Formula & System & Method & Remark & Common logarithm of the desorption rate coefficient k$_{des}$ in s⁻¹ at 200 °C & Common logarithm of the desorption rate coefficient k$_{des}$ in s⁻¹ at 300 °C & Common logarithm of the desorption rate coefficient k$_{des}$ in s⁻¹ at 400 °C \\
\hline
CH$_{3}$C(CH$_{2}$)OH on the Al/Rh-terminated (110) surface of RhAl & - & detailed balance with unit sticking on optB88-vdW//rev-vdW-DF2 & the same calculation in rev-vdW-DF2 missed its lab check on binding energies & 7.1 & 8.9 & 10.2 \\
C$_{2}$H$_{2}$ on the Sc/Si-terminated ScSi(010) surface (c < a < b setting) & - & detailed balance with unit sticking on RPBE//rev-vdW-DF2 & the same calculation in rev-vdW-DF2 missed its lab check on binding energies; the program warned about an electronic state & 2.6 & 5.1 & 6.9 \\
cyclo-[CH$_{2}$CH$_{2}$CH$_{2}$CH$_{2}$CH$_{2}$CH$_{2}$] on Si-terminated Mo$_{3}$Si(110) & - & detailed balance with unit sticking on optB88-vdW//rev-vdW-DF2 & the same calculation in rev-vdW-DF2 missed its lab check on binding energies & 9.3 & 10.3 & 11.0 \\
adsorbed SiCl$_{2}$ on the Ru/Si-terminated (110) surface of CsCl-type RuSi & - & detailed balance with unit sticking on r²SCAN+rVV10//rev-vdW-DF2 & the same calculation in rev-vdW-DF2 missed its lab check on binding energies & -12.9 & -7.7 & -4.1 \\
Ir(acac)(CO)2 adsorbed on Si-terminated IrSi(011) (axes b < a < c) & acac: acetylacetonate & detailed balance with unit sticking on r²SCAN+rVV10//rev-vdW-DF2 & the same calculation in rev-vdW-DF2 missed its lab check on binding energies & -16.3 & -10.2 & -5.9 \\
AlH2(dmap) adsorbed on Al/Ni-terminated NiAl(110) & dmap: 1-dimethylamino-2-propoxide & detailed balance with unit sticking on optB88-vdW//rev-vdW-DF2 & the same calculation in rev-vdW-DF2 missed its lab check on binding energies & -4.3 & -0.5 & 2.2 \\
CH$_{3}$CH(CH$_{3}$)OH–TiSi$_{2}$(131) adsorption system (Strukturbericht C54 substrate, Si/Ti termination, Miller indices in the a < b < c setting) & - & detailed balance with unit sticking on RPBE//rev-vdW-DF2 & the same calculation in rev-vdW-DF2 missed its lab check on binding energies & 9.0 & 10.2 & 11.0 \\
Ru(10-15) with adsorbed cyclo-C(CHCH$_{2}$)CHCHCHCHCH & - & detailed balance with unit sticking on RPBE//rev-vdW-DF2 & the same calculation in rev-vdW-DF2 missed its lab check on binding energies & -0.5 & 2.9 & 5.3 \\
CH$_{2}$CHOH* on Co(0001) & - & detailed balance with unit sticking on rev-vdW-DF2 & this method missed its lab check on binding energies & 6.0 & 8.0 & 9.4 \\
CH$_{3}$CH$_{2}$CH$_{3}$ on the Al/Sc-terminated (111) surface of Al$_{3}$Sc & - & detailed balance with unit sticking on rev-vdW-DF2 & this method missed its lab check on binding energies & 11.5 & 12.1 & 12.4 \\
CH2NH adsorbed on N/Ti-terminated TiN(100) & - & detailed balance with unit sticking on optB88-vdW//rev-vdW-DF2 & the same calculation in rev-vdW-DF2 missed its lab check on binding energies & 5.4 & 7.3 & 8.5 \\
I* on Ni/Si-terminated NiSi(111) & - & detailed balance with unit sticking on RPBE//rev-vdW-DF2 & the same calculation in rev-vdW-DF2 missed its lab check on binding energies & -10.4 & -6.2 & -3.2 \\